Calculated properties

| Compound | Case | Method | Ground-state QTAIM charge of Cu [e] | Cu Bader charge (core-hole state, incl. hole charge) [e] |
|---|---|---|---|---|
| bare Cu(111) slab | surface Cu atom (bonded to 9 Cu, and to 2 C of the adsorbate; 0.2 Å above the adsorbate-free surface's top heavy atom) beside intact adsorbed C2H4, adsorbed at an areal density of 1.14/nm² | r2SCAN on r2SCAN+rVV10 geometries | 0.13 | 0.60 |